Crystal & Space group & System & Theory & Remark & Result & lab value \\
\hline
orthorhombic barium indium oxide & - & under biaxial strain of +1% in the (001) plane & r2SCAN & doubtful & hole effective mass (harmonic mean over directions) 0.737 m_0 & - \\
Bi$_3$O$_4$At & P4/mmm & - & r2SCAN & - & hole effective mass (harmonic mean over directions) 0.547 m_0; median optical transition energy 5.327 eV & - \\
SrO$_6$Br$_2$ & C2/c & - & HSE06 & doubtful & hole effective mass (harmonic mean over directions) 2.589 m_0 & - \\
C$_{10}$H$_{18}$Br$_2$N$_4$S$_2$Sn & P$\bar{1}$ & - & r2SCAN+rVV10 & doubtful: the cell's symmetry or starting geometry may have kept it from a lower structure & hole effective mass (harmonic mean over directions) 3.442 m_0 & - \\
Cd3Mg3S4Se2 & C2/m & - & MGGAC & doubtful & hole effective mass (harmonic mean over directions) 0.708 m_0 & - \\
BaCdTiSe$_4$ & P2$_1$/m & - & r2SCAN & - & hole effective mass (harmonic mean over directions) 1.111 m_0 & - \\
CaBi$_2$O$_6$ & P$\bar{3}$1m & under biaxial strain of +0.5% in the (10$\bar{1}$0) plane & PBEsol & doubtful & hole effective mass (harmonic mean over directions) 3.562 m_0 & - \\
zinc-blende BeS & F-43m & +1% biaxial strain in the (001) plane & TPSS & - & hole effective mass (harmonic mean over directions) 0.516 m_0 & - \\
Ba3NiNb2O9 & P-3m1 & - & PBEsol & doubtful & hole effective mass (harmonic mean over directions) 3.727 m_0 & - \\
Zn$_5$In$_2$Se$_8$ & I$\bar{4}$m2 & - & GAM & - & hole effective mass (harmonic mean over directions) 0.353 m_0 & - \\
C$_{18}$H$_{16}$S$_2$ & P2$_1$/c & - & PBEsol+D3 & doubtful & hole effective mass (harmonic mean over directions) 2.921 m_0 & - \\
ordered Cd$_{0.6}$Hg$_{0.4}$S$_{0.8}$Se$_{0.2}$ & I$\bar{4}$m2 & - & r2SCAN & - & hole effective mass (harmonic mean over directions) 0.208 m_0 & - \\
Mg$_6$GeO$_8$ & Fm$\bar{3}$m & +1.6% equibiaxial strain in (001), other strain components zero & r2SCAN+rVV10 & doubtful & hole effective mass (harmonic mean over directions) 2.597 m_0 & - \\
KB$_2$SbO$_6$ & R$\bar{3}$ & - & PBEsol & doubtful & hole effective mass (harmonic mean over directions) 3.217 m_0 & - \\
α-SnS & Pnma & +1.6% biaxial strain in the (001) plane & LAK & - & hole effective mass (harmonic mean over directions) 0.529 m_0 & unstrained SnS (orthorhombic, Pnma): hole mass 0.95 m_e (density-of-states) \\
ordered Rb$_{1.5}$Na$_{0.5}$AuSb & Pm & - & v2-sregTM & doubtful & hole effective mass (harmonic mean over directions) 1.337 m_0 & - \\
lithium metatantalate & Pm$\bar{3}$m & - & LDA (VWN) & doubtful & hole effective mass (harmonic mean over directions) 1.640 m_0 & - \\
1T-PtS2 & P-3m1 & +3% biaxial strain in the (10-10) plane, other dimensions held & rVV10 & doubtful & hole effective mass (harmonic mean over directions) 0.455 m_0 & - \\
CsTaN$_2$O$_8$ & C2/m & - & r2SCAN & doubtful & hole effective mass (harmonic mean over directions) 3.256 m_0 & - \\
Hf$_2$PtNiGe$_2$ & R3m & - & r2SCAN & - & hole effective mass (harmonic mean over directions) 0.503 m_0; arithmetic mean of the Voigt and Reuss shear moduli 77.23 GPa; VRH Young's modulus 199.7 GPa; elastic constant C$_{11}$ 266.2 GPa; elastic constant C$_{12}$ 112.8 GPa & - \\
CaZnAsI & R$\bar{3}$m & +1.8% shear deformation between [1$\bar{1}$00] and [0001] & r2SCAN+D4 & - & hole effective mass (harmonic mean over directions) 0.317 m_0 & - \\
Pb2HfZrO6 & Fm-3m & on the lattice of Pb2HfTiO6 & AM05 & - & hole effective mass (harmonic mean over directions) 0.427 m_0 & - \\
xenon & P6$_3$/mmc & - & LDA & - & hole effective mass (harmonic mean over directions) 1.107 m_0 & - \\
CuBSi$_4$N$_4$ & P$\bar{4}$3m & - & v2-sregTM & doubtful: the gap is so narrow that the bands may be inverted & hole effective mass (harmonic mean over directions) 1.209 m_0 & - \\